Calculations on a substitutional Pt dopant in W (1 out of 32) with hybrid DFT (HSE06) yield a density of states within about 0.4 eV of the Fermi energy of 0.373 states/eV per atom.